Crystal, Space group, Method, Result
Mn₄Co₄Rh₄SnSb₃, P-43m, DFT-r2SCAN, net magnetization 1.4 μ_B/atom
Pr3SbSe3, C2, r²SCAN+rVV10, bulk modulus 68 GPa